Calculated properties

DFT-HSE06 run on c-Si, (B_Si + Cr_i) complex, charge 0, spin 5/2, about C3v symmetry, nucleus: Cr with 1 B at 2.25 Å and 9 Si at 2.47 to 2.79 Å, part of the defect and with the most spin (remark: not checked against measurements) finished: ⁵³Cr quadrupolar coupling constant CQ = 6.63 MHz, asymmetry parameter η = 0.00
DFT-HSE06 run on wurtzite GaN [P6_3mc], point defect Cr_Ga, charge 0, spin 3/2, about C1 symmetry, nucleus: Cr with 4 N at 1.95 to 1.99 Å, part of the defect and with the most spin (remark: not checked against measurements) finished: ⁵³Cr quadrupolar coupling constant CQ = -28.4 MHz, asymmetry parameter η = 0.89